Simulation summary

We ran r2SCAN on fcc Cu Σ9 (114)[1-10] symmetrical tilt grain boundary with Ti impurity (1.08 nm² per solute atom) (remark: not checked against measurements) and found that its surface segregation energy from a substitutional site in bulk Cu, solute left at its as-cleaved site (negative if bound) is -0.05 eV.